DFT results

Sc$_{3}$Ir$_{2}$Zn in Cmmm / DFT-r2SCAN / closest Sc–Ir contact distance 2.78 Å / closest Sc–Zn contact distance 2.81 Å
TlSmSe$_{2}$ in R$\bar{3}$m / r²SCAN+rVV10 / elastic modulus c$_{11}$ 80.3 GPa / elastic modulus c$_{12}$ 22.8 GPa / elastic modulus c$_{13}$ 30.3 GPa / elastic modulus c$_{33}$ 72.8 GPa / elastic modulus c$_{44}$ 29.9 GPa / elastic modulus c$_{14}$ 12.2 GPa
HoFeTeO$_{6}$ in P$\bar{3}$1c / DFT-HSE06 (remark: 4f moments left out) / magnitude of the largest Fe magnetic moment within atomic spheres 4.06 Bohr magnetons
C$_{13}$H$_{10}$BF$_{2}$N$_{3}$ in Cc / r²SCAN+rVV10 / E above hull 216 meV per atom / cohesive energy (E$_{coh}$) 5.34 eV atom⁻¹ / calculated density 1.55 g/cm3
Sr$_{2}$NiScPO$_{3}$ in P4/nmm / DFT-r2SCAN / bulk elastic modulus 103 GPa
ZnNb$_{6}$S$_{8}$ in P$\bar{3}$ / DFT-r2SCAN / unscreened plasma energy of the conduction electrons 2.45 eV / smallest eigenvalue of the unscreened plasma frequency tensor 1.44 eV / lowest plasmon energy 21.42 eV / fraction of incident sunlight absorbed by an opaque specimen 56 % / T$_{lum}$ (film thickness 10 nm) 28 % / width of the hyperbolic frequency range 0.13 eV
BAsSe4 in I-4 / r²SCAN+rVV10 / VB1–VB2 splitting 0.49 eV
K$_{4}$PaU$_{3}$O$_{12}$ in Im$\bar{3}$m / r²SCAN+U / V$_{zz}$ at the K nucleus 0.24 ×10²¹ V/m² / EFG asymmetry (K) 0.00 / size of the K NMR quadrupolar coupling C$_{Q}$ 0.352 MHz / frequency of the uppermost K NQR line 0.176 MHz / V$_{zz}$ at the Pa nucleus 0.00 ×10²¹ V/m²